DFT results

| formula | method | remark | dissociation energy D_0 [eV] |
|---|---|---|---|
| dissociation of rearranged CBrI3⁺ into CI3 and Br⁺ in the gas phase | ωB97M-V//ωB97X-D3(BJ) | not checked against measurements | 4.79 |
| gas-phase dissociation Nb(NtBu)⁺ → Nb + NtBu⁺ (rearranged) | ωB97M-V//ωB97X-D3(BJ) | not checked against measurements; unsure, as CCSD(T) disagrees | 4.78 |